low quartz (O₂Si), Sn_Si–Oᵢ, charge -2, atom: O with 2 Si at 1.81 to 1.90 Å, 1 Sn at 2.04 Å and 1 O at 2.25 Å, part of the defect | PBEsol ΔSCF on r2SCAN geometries (remark: such values missed their lab check) | O 1s BE shift vs. pristine crystal: -3.68 eV
low-density a-InGaZnO₄ (ρ = 5.53 g/cm³), O atom (neighbours Zn at 1.92 Å (which has 5 O), In at 2.02 Å (5 O), In at 2.06 Å (4 O); 2.77 Å from the defect) at an O vacancy holding two H (charge 0; as two H on metals; the missing O was bonded to 1 In, 1 Ga and 1 Zn; nearest metals Zn at 2.6 Å, In at 2.6 Å, Ga at 2.7 Å, Zn at 2.9 Å and Zn at 3.2 Å) | r2SCAN ΔSCF (remark: not checked against measurements; a learned potential made the glass) | XPS chemical shift ΔE_b of the O 1s level relative to its mean in the defect-free film: -0.90 eV
alpha-OSn in P4/nmm, V_O–V_O, charge +2, atom: O with 4 Sn at 2.15 to 2.43 Å, 2.4 Å from the defect | r2SCAN ΔSCF (remark: such values missed their lab check) | O 1s BE shift vs. pristine crystal: 0.26 eV | initial-state O 1s binding-energy shift with respect to the pristine crystal: 0.44 eV | screening contribution to the O 1s binding-energy shift with respect to the pristine crystal: -0.18 eV
hydroxylated monoclinic HfO₂(1̄11) surface (2.3 terminal OH/nm², 2.3 bridging OH/nm²), O atom (bonded to C and Si, and to Hf of the surface; one of 2 alike) of intact adsorbed SiPh(OMe)3, coverage 0.76 per nm² | PBEsol ΔSCF on r2SCAN+rVV10 geometries (remark: not checked against measurements) | core-level O 1s binding-energy shift (relative to O bonded to C and Si in gaseous SiPh(OMe)3): -0.25 eV
SiO₂-covered Si(001) (model #2), O atom (bonded to 2 Si at 1.66 to 1.69 Å with an angle of 137°; 1.7 Å from the defect's centre; 1.3 Å into the Si from the interface) at a Si dangling bond (backed by two O and one Si) (charge +1; at the interface) in a stack | PBEsol ΔSCF on HSE06 geometries (remark: atoms' shifts narrowly missed their lab check; one small model of the interface; the defect has rebonded away from its first site) | O 1s chemical shift relative to the same atom in the absence of the defect: 0.51 eV | initial-state term of ΔE_B(O 1s) relative to the same atom in the defect-free model: 0.35 eV | O 1s chemical shift due to final-state effects, relative to the same atom in the defect-free system: 0.16 eV
MIM structure with a monoclinic HfO₂(010) dielectric and TiN(001) electrodes, O atom (bonded to 1 Ti at 2.02 Å and 2 Hf at 2.02 to 2.09 Å; 2.7 Å from the defect's centre; 2.0 Å into the monoclinic HfO2(010) from the electrode's outer plane) at C on O's site (2.2 Å into the monoclinic HfO2(010) from the electrode's outer plane) in a stack | PBEsol ΔSCF on r2SCAN geometries (remark: atoms' shifts narrowly missed their lab check; one small model of the interface; the stack has a lower, rebuilt form; includes a wider rearrangement of the stack; the shift's zero is unsure by a few tenths of an eV) | O 1s core-level binding-energy shift ΔE_B from the mean peak position 3 to 5.5 Å from the metal in monoclinic HfO₂(010) with the defect absent: -0.87 eV | frozen-orbital (initial-state) contribution to the O 1s BE shift relative to the mean line of defect-free monoclinic HfO₂(010) at 3–5.5 Å from the metal: -0.43 eV | O 1s ΔBE, final-state part (ref. mean line 3–5.5 Å from the metal in defect-free m-HfO₂(010)): -0.44 eV
Al₂O₃ layer on the (0001) surface of Al₀.₂₅Ga₀.₇₅N, O atom (bonded to 3 Al at 1.77 to 1.85 Å; 1.1 Å into the amorphous Al2O3 from the interface at the N face (000-1) of Al0.25Ga0.75N) in a stack | HSE06 ΔSCF (remark: atoms' shifts narrowly missed their lab check; one small model of the interface; the glass has partly ordered) | E_B − ⟨E_B⟩ for O 1s (average taken inside the amorphous Al₂O₃): 0.44 eV
amorphous In-Zn-O with In:Zn = 1:3, O atom (of a hydroxyl; neighbours Zn at 1.98 Å (which has 4 O), In at 2.28 Å (5 O); H at 0.987 Å; 0.99 Å from the defect) at interstitial H (charge +1; as a hydroxyl; nearest metals Zn at 2.3 Å, In at 2.7 Å, Zn at 2.7 Å, Zn at 2.8 Å and In at 2.8 Å) | r2SCAN ΔSCF (remark: a learned potential made the glass; without the cell's charged background, about 0.2 eV higher per unit of positive charge) | XPS chemical shift ΔE_b of the O 1s level relative to its mean in the defect-free film: 1.15 eV
bixbyite In₂O₃ in Ia3̄, W_In–Oᵢ, charge +1, on the In site with 6 O at 2.13 to 2.23 Å, atom: O with 1 W at 1.84 Å, 2 In at 2.20 to 2.32 Å and 2 O at 2.32 to 2.39 Å, part of the defect | PBEsol ΔSCF on r2SCAN geometries (remark: such values missed their lab check) | O 1s BE shift vs. pristine crystal: 0.29 eV
amorphous In-Ga oxide (In:Ga = 1:1), O atom (neighbours Ga at 1.84 Å (which has 4 O), Ga at 1.85 Å (4 O), In at 2.10 Å (6 O)), defect-free, quenched sample 4 | r2SCAN ΔSCF (remark: not checked against measurements; a learned potential made the glass) | XPS chemical shift ΔE_b of the O 1s level relative to its mean in the defect-free film: 0.25 eV
amorphous Al₂O₃ film on amorphous In₃GaZn₂O₈, O atom (bonded to 2 Al at 1.79 to 1.80 Å and 1 Ga at 1.90 Å; 1.3 Å into the amorphous Al2O3 from the interface) in a stack | PBEsol ΔSCF on HSE06 geometries (remark: atoms' shifts narrowly missed their lab check; one small model of the interface; includes this model's interface dipole) | E_B − ⟨E_B⟩ for O 1s (average taken inside the amorphous In₃GaZn₂O₈): 1.25 eV | initial-state shift ΔE_B of the O 1s level relative to its mean in the interior of the amorphous In₃GaZn₂O₈: 0.12 eV | final-state screening component of the O 1s XPS shift from the mean line in the bulk-like region of the amorphous In₃GaZn₂O₈: 1.13 eV
amorphous Ga-Zn-O with Ga:Zn = 2:1, O atom (neighbours Ga at 1.80 Å (which has 4 O), Zn at 1.88 Å (4 O), Ga at 2.02 Å (5 O)), defect-free, quenched sample 1 | HSE06 ΔSCF on r2SCAN geometries (remark: not checked against measurements; a learned potential made the glass) | XPS chemical shift ΔE_b of the O 1s level relative to its mean in the defect-free film: -0.10 eV
amorphous ZrO₂ film on amorphous Al₂O₃, O atom (bonded to 1 H at 0.98 Å and 2 Al at 1.77 to 1.92 Å; bonded to the added H; 2.6 Å into the amorphous Al2O3 from the interface) at interstitial H (charge +1; 1.6 Å into the amorphous Al2O3 from the interface) in a stack | HSE06 ΔSCF (remark: atoms' shifts narrowly missed their lab check; one small model of the interface; includes this model's interface dipole) | O 1s core-level shift with respect to the mean binding energy in the interior of a-ZrO₂ without the defect: 2.79 eV
a-Al₂O₃ with OH coverage of 7.2 nm⁻², O atom (bonded to C, and to Al of the surface) of intact adsorbed CoCp(CO)2, coverage 0.90 per nm² | r2SCAN ΔSCF on r2SCAN+rVV10 geometries (remark: not checked against measurements; one small patch, and a learned potential made the glass; the surface is metastable, as it has a lower form) | core-level O 1s binding-energy shift (relative to O bonded to C in gaseous CoCp(CO)2): 0.19 eV | initial-state part of the O 1s shift (relative to O bonded to C in gaseous CoCp(CO)2): 1.08 eV | final-state (screening) part of the O 1s shift (relative to O bonded to C in gaseous CoCp(CO)2): -0.89 eV
a-In–Ga–Zn–O with cation ratio In:Ga:Zn = 3:1:2, O atom (neighbours Zn at 1.90 Å (which has 4 O), Zn at 1.92 Å (4 O), Zn at 1.93 Å (4 O), In at 2.25 Å (5 O); 2.66 Å from the defect) at interstitial H (charge -1; as H on metal; nearest metals In at 1.8 Å, Ga at 2.2 Å, Zn at 2.3 Å, In at 3.1 Å and In at 3.3 Å) | r2SCAN ΔSCF (remark: not checked against measurements; a learned potential made the glass; usually not the lowest form at this charge; without the cell's charged background, about 0.2 eV higher per unit of positive charge) | XPS chemical shift ΔE_b of the O 1s level relative to its mean in the defect-free film: -0.25 eV
amorphous In-Ga-Zn oxide (In:Ga:Zn = 3:2:1), O atom (of a hydroxyl; neighbours Ga at 2.15 Å (which has 6 O), In at 2.26 Å (5 O), In at 2.40 Å (5 O); H at 0.998 Å; 1.0 Å from the defect) at interstitial H (charge -1; as a hydroxyl; nearest metals Ga at 2.4 Å, Zn at 2.6 Å, In at 2.7 Å, Ga at 2.8 Å and In at 2.9 Å) | HSE06 ΔSCF on r2SCAN geometries (remark: a learned potential made the glass; it may ionize in a larger cell; metals trap two of the electrons, and in HSE06 such forms are almost never as stable as charge +1; without the cell's charged background, about 0.2 eV higher per unit of positive charge) | XPS chemical shift ΔE_b of the O 1s level relative to its mean in the defect-free film: 0.97 eV
amorphous In-Zn-O with In:Zn = 1:1, O atom (of those within 4 Å) whose 1s level changes most at an O vacancy (charge +2) | HSE06 ΔSCF on r2SCAN geometries (remark: not checked against measurements; a learned potential made the glass; without the cell's charged background, about 0.2 eV higher per unit of positive charge; some sites aren't minima in HSE06; some sites include a lasting rearrangement of the glass) | O 1s BE shift vs. the defect-free film's O mean (average of 16 sites): 0.30 eV | O 1s core-level binding energy shift relative to the O average in the defect-free film (minimum over 16 sites): -0.70 eV | XPS binding-energy shift of O 1s from the oxygen average in the defect-free film (highest value among 16 sites): 1.30 eV | chemical shift of the O 1s binding energy with respect to its average in the defect-free film, averaged over the 6 O atoms bound to 2 In and 2 Zn: 0.37 eV | chemical shift of the O 1s binding energy with respect to its average in the defect-free film, averaged over the 4 O atoms bound to 3 In and 1 Zn: 0.39 eV
Al₂O₃ on indium-terminated (001) InAs, O atom (bonded to 3 Al at 1.74 to 1.77 Å; 5.3 Å into the amorphous Al2O3 from the interface) in a stack | PBEsol ΔSCF on HSE06 geometries (remark: atoms' shifts narrowly missed their lab check; one small model of the interface) | E_B − ⟨E_B⟩ for O 1s (average taken inside the amorphous Al₂O₃): 0.64 eV | initial-state shift ΔE_B of the O 1s level relative to its mean in the interior of the amorphous Al₂O₃: 0.37 eV | final-state screening component of the O 1s XPS shift from the mean line in the bulk-like region of the amorphous Al₂O₃: 0.27 eV
m-O₂Zr, vanadium-on-zirconium substitution, charge +1, atom: O with 3 Zr at 2.06 to 2.14 Å, 2.8 Å from the defect | HSE06 ΔSCF on r2SCAN geometries (remark: such values missed their lab check) | O 1s binding energy shift with respect to the corresponding site in the pristine bulk: -0.43 eV | O 1s core-level binding energy shift relative to the average over O sites in the perfect crystal: -0.18 eV
zircon-type HfO₄Si, V_Hf defect, charge 0, atom: O with 1 O at 1.49 Å and 1 Si at 1.70 Å, 1.9 Å from the defect | PBEsol ΔSCF on r2SCAN geometries (remark: such values missed their lab check; less sure, as charge may have moved towards the hole) | O 1s BE shift vs. pristine crystal: 1.64 eV
a-In–Ga–Zn–O with cation ratio In:Ga:Zn = 1:1:2, hydroxyl's O at an O vacancy holding two H (charge +2) | r2SCAN ΔSCF (remark: a learned potential made the glass; without the cell's charged background, about 0.2 eV higher per unit of positive charge; some sites include a lasting rearrangement of the glass) | O 1s BE shift vs. the defect-free film's O mean (average of 5 sites): 1.69 eV | O 1s core-level binding energy shift relative to the O average in the defect-free film (minimum over 5 sites): 1.29 eV | XPS binding-energy shift of O 1s from the oxygen average in the defect-free film (highest value among 5 sites): 1.98 eV
GaAs(110) slab with each top Ga terminated by a single OH and each top As by a single H, O atom (in ClMoO2; bonded to Mo; one of 2 alike) of the adsorbed product of the step O-H* + MoO2Cl2 → O-MoO2Cl* + HCl, coverage 0.74 per nm² | HSE06 ΔSCF on r2SCAN+rVV10 geometries (remark: not checked against measurements; the surface is metastable, as it has a lower form; the product may have lower forms; less sure, as electrons probably drifted into a level that the hole pulls down) | O 1s binding energy shift relative to O bonded to Mo in gas-phase MoO₂Cl₂: -2.62 eV
amorphous HfO2 on amorphous In2O3, O atom (bonded to 3 In at 2.06 to 2.13 Å; 3.1 Å from the defect's centre; 2.8 Å into the amorphous In2O3 from the interface) at an O vacancy with added NH (charge 0; 1.0 Å into the amorphous In2O3 from the interface) in a stack | PBEsol ΔSCF on HSE06 geometries (remark: atoms' shifts narrowly missed their lab check; one small model of the interface) | O 1s core-level shift with respect to the mean binding energy in the interior of a-In₂O₃ without the defect: 0.06 eV | initial-state (IS) core-level shift ΔE_IS of O 1s, with the mean binding energy inside the defect-free amorphous In₂O₃ taken as zero: 0.00 eV | O 1s CLS, screening part (ref. mean line inside defect-free a-In₂O₃): 0.06 eV
a-In–Ga–Zn–O with cation ratio In:Ga:Zn = 5:1:6, O atom (neighbours Zn at 2.00 Å (which has 4 O), In at 2.10 Å (5 O), In at 2.11 Å (6 O), Zn at 2.13 Å (4 O); 2.59 Å from the defect) at an O vacancy (charge 0; the missing O was bonded to 2 In and 2 Zn; nearest metals In at 1.4 Å, Zn at 2.2 Å, Zn at 2.6 Å, Zn at 2.6 Å and In at 2.7 Å) | r2SCAN ΔSCF (remark: not checked against measurements; a learned potential made the glass) | XPS chemical shift ΔE_b of the O 1s level relative to its mean in the defect-free film: 0.29 eV
amorphous In-Ga-Zn oxide (In:Ga:Zn = 4:2:3), O atom (neighbours Zn at 1.95 Å (which has 5 O), In at 2.04 Å (5 O), In at 2.12 Å (6 O); 2.78 Å from the defect) at an O vacancy (charge 0; the missing O was bonded to 4 In; nearest metals In at 2.2 Å, In at 2.2 Å, In at 2.4 Å, In at 2.4 Å and In at 3.1 Å) | r2SCAN ΔSCF (remark: not checked against measurements; a learned potential made the glass) | XPS chemical shift ΔE_b of the O 1s level relative to its mean in the defect-free film: -0.89 eV
amorphous In-Zn oxide (In:Zn = 5:1), O atom (neighbours Zn at 2.06 Å (which has 5 O), In at 2.15 Å (5 O), In at 2.24 Å (6 O), In at 2.40 Å (5 O); 3.84 Å from the defect) at an O vacancy (charge 0; the missing O was bonded to 4 In; nearest metals In at 1.8 Å, In at 2.0 Å, In at 2.8 Å, In at 2.8 Å and In at 3.7 Å) | r2SCAN ΔSCF (remark: not checked against measurements; a learned potential made the glass; the structure isn't a minimum in HSE06; it may ionize in a larger cell; includes a lasting rearrangement of the glass) | XPS chemical shift ΔE_b of the O 1s level relative to its mean in the defect-free film: -0.16 eV
bixbyite-In₂O₃(001)/a-Al₂O₃ heterostructure, O atom (bonded to 4 In at 2.13 to 2.24 Å; 7.5 Å into the bixbyite In2O3 from the interface) in a stack | HSE06 ΔSCF (remark: atoms' shifts narrowly missed their lab check; one small model of the interface) | core-level O 1s binding-energy shift (relative to the mean line inside the bixbyite In2O3): -0.07 eV
amorphous HfO₂ film on amorphous InGaZn₄O₇, O atom (bonded to 3 Zn at 1.91 to 2.07 Å and 1 Ga at 1.94 Å; 2.8 Å into the amorphous InGaZn4O7 from the interface) in a stack | r2SCAN ΔSCF on HSE06 geometries (remark: atoms' shifts narrowly missed their lab check; one small model of the interface) | E_B − ⟨E_B⟩ for O 1s (average taken inside the amorphous InGaZn₄O₇): -0.17 eV